First-principles data

When AgIn₅Te₈ in P-42m is calculated with r2SCAN+rVV10, the density is 5.78 g/cm³, the energy above competing phases is -9 meV/atom and the cohesive energy is 3.00 eV/atom.